{"compound": "tetragonal Sr2TiRuO6", "space_group": "P4/mmm", "system": "N(O) defect (next to 2 Ru), substituted fraction x = 1/24", "method": "LDA", "remark": "doubtful: the average over energy may be far from the value at the Fermi level itself, and can even change the other way", "mean density of states in a window of roughly ±0.4 eV centred on EF [states/eV per atom]": 0.294}